NdOBr (P4/nmm) | r2SCAN | static dielectric constant ε0 12
monoclinic gallium tantalate (C2/m) | r2SCAN | u_rms(Ga) along a at 298 K 0.067 Å | root mean square displacement (RMSD) of Ga along the crystallographic b axis at 298 K 0.066 Å | u_rms of Ga along c at 298 K 0.061 Å | u_rms(Ta) along a at 298 K 0.060 Å | root mean square displacement (RMSD) of Ta along the crystallographic b axis at 298 K 0.052 Å | u_rms of Ta along c at 298 K 0.056 Å
trigonal Ti₆O (P3̄1m) | r2SCAN | single-axis rms displacement u_rms (Ti, 0 K) 0.043 Å | single-axis rms displacement u_rms (O, 0 K) 0.052 Å
triclinic MgAuF₅ (P1̄) | r2SCAN | maximum polar-mode LO frequency ωLO 673 cm-1
cubic iron ditelluride (Pa3̄) | r2SCAN | magnetization M 0.0 μB per atom
alpha-SrCN2 (Pnma) | r2SCAN | Sr phonon band center 128 cm-1 | C phonon band center 849 cm-1 | N phonon band center 544 cm-1
CaBi6O4(PO4)4 (P-1) | r2SCAN | static dielectric constant ε0 30
CuIn5Te8 (P-42m), at 600 K | r²SCAN+rVV10 | lattice thermal conductivity κL in the a direction 1.1 W/(m·K) | b-axis lattice thermal conductivity 1.1 W/(m·K) | LTC along the c-axis 0.99 W/(m·K)
monoclinic CuInTiS₃ (P2₁/m) | r2SCAN | energy above hull (E_hull) 89 meV atom⁻¹ | cohesive energy of the solid 4.25 eV/atom | theoretical density 4.42 g/cm³
Sr2NCl (R-3m), holes | r²SCAN + SOC (remark: The holes are so heavy that they may hop rather than move in bands, which the calculation assumes) | Seebeck coefficient S at T = 900 K and doping concentration 1e+18 cm⁻³ 965 μV/K | Seebeck coefficient S at T = 900 K and doping concentration 1e+19 cm⁻³ 766 μV/K | Seebeck coefficient S at T = 900 K and doping concentration 1e+20 cm⁻³ 568 μV/K | Seebeck coefficient S at T = 900 K and doping concentration 1e+21 cm⁻³ 369 μV/K
monoclinic ScIn₃S₆ (P2₁/m), at a temperature of 300 K | r2SCAN | phonon frequency below which 50% of the heat is carried 39 cm-1 | phonon frequency below which 90% of the heat is carried 127 cm-1
weberite-type La₃TaO₇ (Cmcm), holes | HSE06 + SOC | Seebeck coefficient S at T = 900 K and doping concentration 1e+18 cm⁻³ 757 μV/K | Seebeck coefficient S at T = 900 K and doping concentration 1e+19 cm⁻³ 559 μV/K | Seebeck coefficient S at T = 900 K and doping concentration 1e+20 cm⁻³ 362 μV/K | Seebeck coefficient S at T = 900 K and doping concentration 1e+21 cm⁻³ 173 μV/K